We ran r²SCAN with a full core hole on an O atom (neighbours Ga at 1.86 Å (which has 4 O), Zn at 2.02 Å (4 O), Zn at 2.08 Å (4 O), Zn at 2.17 Å (4 O); 2.56 Å from the defect) at an O vacancy (charge +2; the missing O was bonded to 1 In and 2 Ga; nearest metals Ga at 2.4 Å, Zn at 2.7 Å, Ga at 2.7 Å, In at 2.8 Å and Zn at 2.8 Å) in amorphous InGaZnO4 (cooled at 3 K/ps) (1 eV broadening, energy scale calibrated to ZnO's measured peak) (remark: such values missed their lab check; a learned potential made the glass) and found that its rising-edge energy at 0.25 Mb in the O K-edge absorption spectrum is 532.05 eV, its center of mass of the O K-edge XAS spectrum between 528 and 548 eV is 538.44 eV, its E_peak (O K-edge XAS, peak 1 of 3) is 534.1 eV, its O K-edge absorption peak energy (2nd of 3 peaks) is 543.6 eV and its O K-edge absorption peak energy (3rd of 3 peaks) is 547.2 eV.